First-principles data

Formula, Symmetry, System, Method, Remark, ΔEB(W 4f) relative to W_Hf (q = +2) [eV]
ordered Hf0.5Zr0.5O2, "Pc, monoclinic", "C_O-W_Hf, polar orthorhombic phase, Hf and Zr in alternate (001) planes, charge -2, on the O site with 2 Hf at 2.13 to 2.25 Å and 2 Zr at 2.13 to 2.26 Å, atom: W with 1 C at 1.87 Å and 5 O at 2.10 to 2.21 Å, part of the defect", HSE06 ΔSCF on r²SCAN geometries, "such values missed their lab check, which had only other elements", -5.10